crystal  space group  system  theory  calculated VBM–CBM gap [eV]
Bi$_2$FeAlO$_6$  C2/m  pressurized to 8 GPa  DFT-PBE  0.00